1. cubic AuInZr (F-43m, No. 216): DFT (r2SCAN) relative energy of the ZrBeSi-type form 111 meV per atom
2. half-Heusler NiSbSc: DFT (r2SCAN) relative energy of the ZrBeSi-type form 256 meV per atom
3. half-Heusler MgNiBi (F-43m): DFT (r2SCAN) relative energy of the ZrBeSi-type form 245 meV per atom
4. cubic BiPtSc (F-43m, No. 216): DFT (r2SCAN) relative energy of the ZrBeSi-type form 356 meV per atom
5. CeNiBi (F-43m): DFT (r2SCAN) relative energy of the ZrBeSi-type form 94 meV per atom
6. cubic RhTeY (F-43m, No. 216): DFT (r2SCAN) relative energy of the ZrBeSi-type form 149 meV per atom
7. half-Heusler PdSnZr: DFT (r2SCAN) relative energy of the ZrBeSi-type form 163 meV per atom
8. cubic NbRhSb (F-43m, No. 216): DFT (r2SCAN) relative energy of the ZrBeSi-type form 98 meV per atom